DFT-r2SCAN run on Na2Ca3Ta2O9 (space group R32) finished: average QTAIM atomic volume of Na = 9.8 Å^3, average QTAIM atomic volume of Ca = 12.1 Å^3, average QTAIM atomic volume of Ta = 10.1 Å^3, average QTAIM atomic volume of O = 16.5 Å^3
DFT-r2SCAN run on Co3Pd (space group P63/mmc) finished: average QTAIM atomic volume of Co = 10.7 Å^3, average QTAIM atomic volume of Pd = 15.5 Å^3
DFT-r2SCAN run on La4Pt9Al24 (space group P-1) finished: average QTAIM atomic volume of La = 21.2 Å^3, average QTAIM atomic volume of Pt = 37.4 Å^3, average QTAIM atomic volume of Al = 9.2 Å^3
DFT-r2SCAN run on LiGdSi2 (space group Pnma) finished: average QTAIM atomic volume of Li = 3.5 Å^3, average QTAIM atomic volume of Gd = 18.9 Å^3, average QTAIM atomic volume of Si = 26.5 Å^3
r²SCAN+U+rVV10 run on Cs3TlMn2Cl8 (space group P-3m1) finished: average QTAIM atomic volume of Cs = 41.4 Å^3, average QTAIM atomic volume of Tl = 28.9 Å^3, average QTAIM atomic volume of Mn = 14.2 Å^3, average QTAIM atomic volume of Cl = 36.9 Å^3
DFT-r2SCAN run on Mg2PdF8 (space group C2/m) finished: average QTAIM atomic volume of Mg = 4.6 Å^3, average QTAIM atomic volume of Pd = 10.4 Å^3, average QTAIM atomic volume of F = 13.5 Å^3
DFT-r2SCAN run on Ba3Mg9Ag2 (space group Immm) finished: average QTAIM atomic volume of Ba = 32.7 Å^3, average QTAIM atomic volume of Mg = 23.9 Å^3, average QTAIM atomic volume of Ag = 52.1 Å^3
r²SCAN+rVV10 run on C13H9FN2O4 (space group P21) finished: average QTAIM atomic volume of C = 8.5 Å^3, average QTAIM atomic volume of H = 5.7 Å^3, average QTAIM atomic volume of O = 17.6 Å^3, average QTAIM atomic volume of N = 12.4 Å^3, average QTAIM atomic volume of F = 13.6 Å^3
r²SCAN+rVV10 run on Ba4SnTeBr2 (space group P2/m) finished: average QTAIM atomic volume of Ba = 31.7 Å^3, average QTAIM atomic volume of Sn = 60.6 Å^3, average QTAIM atomic volume of Te = 56.0 Å^3, average QTAIM atomic volume of Br = 44.1 Å^3
r²SCAN+rVV10 run on Cs8Au4HCl3 (space group R-3m) finished: average QTAIM atomic volume of Cs = 40.4 Å^3, average QTAIM atomic volume of Au = 50.2 Å^3, average QTAIM atomic volume of H = 25.3 Å^3, average QTAIM atomic volume of Cl = 39.0 Å^3
r²SCAN+U run on CrTiGeO6 (space group P42nm) finished: average QTAIM atomic volume of Cr = 6.8 Å^3, average QTAIM atomic volume of Ti = 6.7 Å^3, average QTAIM atomic volume of Ge = 6.0 Å^3, average QTAIM atomic volume of O = 11.4 Å^3
DFT-r2SCAN run on Ca5Cu2Sn5 (space group Immm) finished: average QTAIM atomic volume of Ca = 15.2 Å^3, average QTAIM atomic volume of Cu = 20.6 Å^3, average QTAIM atomic volume of Sn = 37.9 Å^3
DFT-r2SCAN run on ZrRuIrGa (space group F-43m) finished: average QTAIM atomic volume of Zr = 11.6 Å^3, average QTAIM atomic volume of Ru = 17.6 Å^3, average QTAIM atomic volume of Ir = 20.8 Å^3, average QTAIM atomic volume of Ga = 12.1 Å^3
r²SCAN+rVV10 run on Mg2TeS (space group R3m) finished: average QTAIM atomic volume of Mg = 7.0 Å^3, average QTAIM atomic volume of Te = 53.3 Å^3, average QTAIM atomic volume of S = 43.0 Å^3
DFT-r2SCAN run on Nb3VW4 (space group P4/mmm) finished: average QTAIM atomic volume of Nb = 14.2 Å^3, average QTAIM atomic volume of V = 10.6 Å^3, average QTAIM atomic volume of W = 19.2 Å^3
DFT-r2SCAN run on TiNbP2 (space group P-3m1) finished: average QTAIM atomic volume of Ti = 9.7 Å^3, average QTAIM atomic volume of Nb = 13.5 Å^3, average QTAIM atomic volume of P = 20.4 Å^3